Simulation summary

In0.25Ga0.75N (10-10) surface, otherwise clean, reaction Mg(C5H5)2(g) + NH2* → NH(MgC5H5)* + C5H6(g) (exchange with a surface group; the two bonds swap partners) at a surface Ga atom, a neighbouring N bears H, 1.39 nm² cell | transition-state theory on HSE06-D3(BJ)//r2SCAN+rVV10 (remark: not checked against measurements; a higher saddle may lie on the way; a lower path may exist; crowded by its periodic images; one random arrangement of the alloy; the products lie above the transition state; the saddle covers only a later part of the step) | log10 of the rate constant in s⁻¹ from the start of the path at 700 °C: 4.1 | log10 of the rate constant in s⁻¹ from the start of the path at 900 °C: 5.7 | log10 of the rate constant in s⁻¹ from the start of the path at 1100 °C: 6.8
Si(111) with a monolayer of H (one on each outermost Si atom), etch step (*Si)GeH2(OH) → *SiH + GeH(OH)(g) (GeH(OH) leaving), 1.15 nm² cell | transition-state theory on RPBE//r2SCAN+rVV10 (remark: r2SCAN+rVV10 missed its lab check on barriers) | log₁₀ k at 25 °C (barrier crossing, k in s⁻¹): -9.8 | log₁₀ k at 250 °C (barrier crossing, k in s⁻¹): 0.0 | log₁₀ k at 600 °C (barrier crossing, k in s⁻¹): 5.2
α-cristobalite SiO2(101) with 4.9 single silanols per nm², reaction O-H* + AlMe2(OiPr) → O-AlMe2* + iPrOH (first ligand exchange), 1.63 nm² cell | transition-state theory on RPBE//r2SCAN+rVV10 (remark: r2SCAN+rVV10 missed its lab check on barriers; the products lie above the transition state) | decadic logarithm of the unimolecular rate constant (s⁻¹) for reaction of the adsorbed complex at 100 °C: 10.7 | decadic logarithm of the unimolecular rate constant (s⁻¹) for reaction of the adsorbed complex at 200 °C: 11.1 | decadic logarithm of the unimolecular rate constant (s⁻¹) for reaction of the adsorbed complex at 300 °C: 11.3 | decadic logarithm of the unimolecular rate constant (s⁻¹) for reaction of the adsorbed complex at 400 °C: 11.5
otherwise H-terminated Si(001)-(2×1), reaction SiH3Cl(g) → SiH3* + Cl* (dissociative adsorption) at the two atoms of one dimer (bare Ge and bare Ge), 2.36 nm² cell | transition-state theory on r2SCAN+rVV10 (remark: this method missed its lab check on barriers) | log k (base 10, s⁻¹) referenced to the adsorbed state, T = 800 °C: 10.1 | log k (base 10, s⁻¹) referenced to the adsorbed state, T = 1000 °C: 10.4
clean silicon (001) 2×1 surface under an equibiaxial in-plane strain of −3.0%, reaction P (adatom) + Si (top layer) → P (top layer) + Si (adatom) (an adatom's exchange into the top layer), 2.22 nm² cell | transition-state theory on RPBE//r2SCAN+rVV10 (remark: not checked against measurements) | log10 k (k in s⁻¹) at 400 °C: 6.1 | log10 k (k in s⁻¹) at 600 °C: 7.7 | log10 k (k in s⁻¹) at 800 °C: 8.7 | log10 k (k in s⁻¹) at 1000 °C: 9.4
β-phase Si3N4(0001) with surface group densities of 6.0 nm⁻² (NH2) and 6.0 nm⁻² (NH), reaction N-H* + Hf(NEt2)4 → N-Hf(NEt2)3* + HNEt2 (first ligand exchange), 1.50 nm² cell | transition-state theory on rev-vdW-DF2//r2SCAN+rVV10 (remark: r2SCAN+rVV10 missed its lab check on barriers) | log k (base 10, s⁻¹) referenced to the adsorbed state, T = 100 °C: -3.1 | log k (base 10, s⁻¹) referenced to the adsorbed state, T = 200 °C: 0.2 | log k (base 10, s⁻¹) referenced to the adsorbed state, T = 300 °C: 2.4 | log k (base 10, s⁻¹) referenced to the adsorbed state, T = 400 °C: 3.9
otherwise clean GaN(10-10), reaction NH2* → NH* + H* (decomposition of an adsorbed fragment; the group's H moves to a surface N atom that is three or more bonds from its site, and its N atom bonds to a surface Ga atom that is two bonds from its site) at two bonded surface atoms (Ga-NH2 and N-H), 1.32 nm² cell | transition-state theory on r2SCAN+rVV10 (remark: this method missed its lab check on barriers) | log10[k(700 °C)/s⁻¹], starting from an intermediate: 5.6 | log10[k(900 °C)/s⁻¹], starting from an intermediate: 6.9 | log10[k(1100 °C)/s⁻¹], starting from an intermediate: 7.7
Ge(100)-(2×1), with one H on each dimer atom, reaction Ge-H* + AlMe2(OiPr) → Ge-AlMe(OiPr)* + CH4 (ligand exchange on a hydrogen-ended surface), 1.28 nm² cell | transition-state theory on r2SCAN+rVV10 (remark: not checked against measurements) | log k (base 10, s⁻¹) referenced to the adsorbed state, T = 100 °C: 0.4 | log k (base 10, s⁻¹) referenced to the adsorbed state, T = 200 °C: 3.1 | log k (base 10, s⁻¹) referenced to the adsorbed state, T = 300 °C: 4.8 | log k (base 10, s⁻¹) referenced to the adsorbed state, T = 400 °C: 6.0
clean W(110), reaction C5H5* + H* → CpH (ligand's removal by adsorbed hydrogen; following CpH → C5H5* + H*), 1.13 nm² cell | transition-state theory on rev-vdW-DF2//r2SCAN+rVV10 (remark: not checked against measurements; the products lie above the transition state) | log10 k (k in s⁻¹) at 100 °C: 1.4 | log10 k (k in s⁻¹) at 200 °C: 3.9 | log10 k (k in s⁻¹) at 300 °C: 5.6 | log10 k (k in s⁻¹) at 400 °C: 6.7
otherwise clean mixed-dimer InP(001)-(2×4) surface, reaction C2H5* + H* → C2H6(g) (recombinative desorption) at the two atoms of one dimer (In-C2H5 and P-H), 2.77 nm² cell | transition-state theory on ωB97M-V//r2SCAN+rVV10 (remark: r2SCAN+rVV10 missed its lab check on barriers; a higher saddle may lie on the way; the surface rearranged as it relaxed) | log10 k (k in s⁻¹) at 400 °C: -0.1 | log10 k (k in s⁻¹) at 550 °C: 2.2 | log10 k (k in s⁻¹) at 700 °C: 3.8
clean (-111)-oriented slab of monoclinic ZrO2, ligand transfer O* + Hacnac → O-H* + acnac* (acnac = 4-iminopent-2-en-2-olate), which hands acnac to a top Zr atom (originally bonded to 6 O), 1.33 nm² cell | transition-state theory on ωB97M-V//r2SCAN+rVV10 (remark: not checked against measurements; the barrier may be largely the molecule's release from another site) | common logarithm of the elementary-step rate constant in s⁻¹ at 150 °C, referenced to the adsorbed state: 8.4 | common logarithm of the elementary-step rate constant in s⁻¹ at 250 °C, referenced to the adsorbed state: 9.2 | common logarithm of the elementary-step rate constant in s⁻¹ at 350 °C, referenced to the adsorbed state: 9.8
Si(001)-(2×1):H at an in-plane strain of +3.0%, reaction C (second layer) + Si (top layer) → C (top layer) + Si (second layer) (direct exchange between the top two layers; the two bonded atoms swap places directly, with no adatom or vacancy to help), 2.51 nm² cell | transition-state theory on r2SCAN+rVV10 (remark: not checked against measurements; a spin crossing wasn't calculated; a structure isn't fully relaxed; its electronic state is in doubt) | log10 k (k in s⁻¹) at 400 °C: -5.6 | log10 k (k in s⁻¹) at 600 °C: -1.2 | log10 k (k in s⁻¹) at 800 °C: 1.5 | log10 k (k in s⁻¹) at 1000 °C: 3.4